C2Br3N in No. 36, at p = 3 GPa
functional: r²SCAN
electron effective mass m*: 1.08 m₀

ZrPt2S4Te2 in C2/m
functional: LDA
remark: doubtful: it includes the strain energy of another functional's geometry
formation energy from the elements: -0.6 eV per atom